Calculated properties

substitutional F at the O site in amorphous InGaZnO₄, oxygen site, original nearest neighbors: Ga 1.91 Å, In 2.14 Å, In 2.26 Å, In 2.33 Å by DFT-r2SCAN (remark: a learned potential made the glass; not checked against measurements; one site in one model) -> transition level ε(1-/1+) measured down from the CBM -1.26 eV